Calculated properties

Formula; Space group; System; Functional; Remark; Result
BHOC(CH3)(CHC(CH3)(O)) adsorbed on Mo(111); -; -; rev-vdW-DF2; this method missed its lab check; formation energy (against BH3(g), H2O(g), CH4(g) and H2(g)) 0.69 eV
amorphous SiO2 with 4.1 OH per 100 Å² of surface; -; "reaction O-H* + Ru(EtCp)2 → O-Ru(EtCp)* + EtCpH (Ru(EtCp)2 = bis(ethylcyclopentadienyl)ruthenium) at a full inhibitor layer of 1,3-diisopropylimidazol-2-ylidene (bound by IiPr + H* → C9H17N2*; 0.7 per nm²), A = 1.45 nm², P = 10 Pa"; transition-state theory on optB88-vdW//r2SCAN+rVV10; "not checked against measurements; one patch of a glass that a learned potential made; the slab has a lower form; with estimated vibrations"; "Arrhenius activation energy of the reaction from the adsorbed state (250 °C) 1.60 eV; log10 of the rate constant of the reaction from the adsorbed state in s⁻¹ (250 °C) -2.1; log10 of the reverse rate constant in s⁻¹ (250 °C) 6.0; Arrhenius activation energy of desorption of the gaseous product (250 °C) 1.81 eV; log10 of the rate constant of desorption of the gaseous product in s⁻¹ (250 °C) -1.9; log10 of the forward rate per site in s⁻¹, ignoring the reverse reaction (250 °C) -6.1"
fluorite-type niobium dihydride; -; crystal structure from r2SCAN; DFT (PBEsol); -; product ρλ of resistivity and mean free path (constant mean free path) 8.20 ×10⁻¹⁶ Ω m²
formation of cyclo[CH2CH2CH2CH2CH]* and H* from cyclo[CH2CH2CH2CH2CH2]* on the Ni(111) facet; -; -; r2SCAN+rVV10//rev-vdW-DF2; the same calculation in rev-vdW-DF2 missed its lab check; "activation barrier from the adsorbed reactant 0.84 eV; energy of the transition state relative to the gas-phase reactant 0.20 eV"
monoclinic HfO2; P21/c; Si on Hf's site next to interstitial Cu, in its lowest form at each charge; DD-r2SCAN; "the supercell may bias an open shell's anisotropy; not checked against measurements"; "slope of the formation energy with tensile biaxial strain in the (001) plane (charge +2, Fermi level at the valence band top) 176 meV/%; slope of the formation energy with tensile strain under uniaxial stress along [100] (charge +2, Fermi level at the valence band top) 97 meV/%"
interstitial O2 in amorphous In-Zn-O (In:Zn = 1:2); -; at a site beside a void where it rests at charge 0 as a triplet O2 molecule, with O bonded to In at 2.52 Å, In at 2.55 Å, and O bonded to Zn at 2.49 Å; HISS; "a learned potential made the glass; not checked against measurements, and a related check on crystals missed; one site in one model"; transition level below conduction band (0/-1) 1.30 eV
Rh adatom on free-standing 1H-phase MoS2 monolayer under 2% biaxial tension with a top-face and a bottom-face S vacancy placed as close as possible; -; initial adsorption site, periodic layer of 79 atoms per supercell; HSE06+rVV10 on r2SCAN+rVV10 geometries; -; "highest filled level relative to the vacuum (on the atom's side) -6.09 eV; lowest empty level relative to the vacuum (on the atom's side) -4.67 eV"
Sr–In pair (neutral atoms, isolated); -; lowest electronic state found, head-on collision, vs. center-of-mass energy; scalar-relativistic MP2; not checked against measurements; "distance of closest approach (at 1000 eV) 0.688 Å; distance of closest approach (at 3000 eV) 0.4837 Å"